First-principles data

According to harmonic transition-state theory on r2SCAN+rVV10//rev-vdW-DF2, loss of one F atom from adsorbed CH3F to the surface, forming CH3* and F*, on Al-terminated RuAl(100) (remark: the same calculation in rev-vdW-DF2 missed its lab check on barriers; a structure isn't fully relaxed) has a log10 of the forward rate constant in s⁻¹ at 200 °C of 9.5, a log10 of the forward rate constant in s⁻¹ at 300 °C of 10.1, a log10 of the forward rate constant in s⁻¹ at 400 °C of 10.6, a 300 °C reverse rate constant per site at unit coverages, log10(k/s⁻¹) of -13.6 and a base-10 logarithm of the reactive sticking coefficient at 300 °C of -1.6.
According to rev-vdW-DF2, the elementary step CHC(CF3)O* + * → CC(CF3)O* + H* on Ru(0001) has a breaking C-H bond distance at the TS of 1.64 angstrom, an imaginary frequency of the transition state (magnitude, rigid slab) of 854 1/cm, a total net Bader charge of the adsorbed species in the TS geometry of -1.01 e and a ΔE_ZPE‡ for the forward reaction of -0.13 eV.
At the r2SCAN+rVV10 level, tetragonal (P42/nmc) ZrO2 with Sr on 3.12% of the cation sites and compensating vacancies on 1.56% of the O sites (clamped to the polar phase's (111) plane at -3% biaxial strain, in its own lowest orientation, one quasi-random Zr31SrO63 cell) (remark: the tetragonal cell is distorted, and is tetragonal only on average) shows a crystal volume per cation-sublattice site of 34.43 Å^3 and a mean in-plane stress (tensile positive) of -0.9 GPa.
At the scalar-relativistic LDA level, a two-atom system of uncharged Al and Bi in free space (lowest state identified, spin-unrestricted SCF) (remark: unlike r2SCAN's) shows a number of excess majority-spin electrons at a distance of 0.25 Å of 0.00, a number of excess majority-spin electrons at a distance of 0.3 Å of 0.00, a number of excess majority-spin electrons at a distance of 0.4 Å of 0.00, a number of excess majority-spin electrons at a distance of 0.5 Å of 0.00 and a number of excess majority-spin electrons at a distance of 2.2 Å of 0.00.
At the HSE06 hybrid DFT level, an indium dopant on a germanium site (InGe) in quartz-type germanium oxide (remark: a further charge may be stable; not checked against measurements) shows a most positive stable charge of 3 e and a q_min (lowest stable charge state) of -1 e.
At the r2SCAN+rVV10 level, HfCl4 adsorbed on a full inhibitor layer of aniline (bound by aniline → C6H6N* + H*; 1.4 per nm²) on dried amorphous SiO2 surface exposing strained Si sites (free OH density 1.4 nm⁻²) (1.45 nm² surface unit cell) (remark: one patch of a glass that a learned potential made; the slab has a lower form) shows a shortest Cl–H distance between the molecule and an inhibitor (Cl in the molecule, H in the inhibitor) of 2.52 angstrom, a minimum Hf(molecule)–O(surface) distance of 2.30 angstrom, an elevation of the precursor's Hf above the highest non-hydrogen atom of the undisturbed layer of -0.9 angstrom and a net Bader charge on the adsorbed molecule of -0.06 e.
According to non-spin-polarized r2SCAN+rVV10//rev-vdW-DF2 in VASP, the reaction Al(CH3CH(CH3)O)(N(CH3)2)* → Al(CH3CH(CH3)O)* + N(CH3)2* on Al3Ti(110) (remark: the same calculation in rev-vdW-DF2 missed its lab check; these minima needn't be the lowest) has a forward activation energy from the local minimum immediately preceding the transition state of 1.128 eV and an activation energy for the back reaction from the local minimum just after the saddle point of 0.611 eV.
According to LAK on r2SCAN geometries, an In atom (bonded to 5 O and 1 H; to 5 O without the defect; 1.94 Å from the defect) at interstitial H (charge -1; as H on metal; nearest metals Zn at 1.7 Å, In at 1.9 Å, Zn at 2.5 Å, Ga at 3.0 Å and In at 3.1 Å) in amorphous In-Ga-Zn oxide (In:Ga:Zn = 3:1:1) (remark: such values missed their lab check, which had only other elements; a learned potential made the glass; usually not the lowest form at this charge) has a ¹¹⁵In quadrupolar coupling constant C_Q of 127 MHz.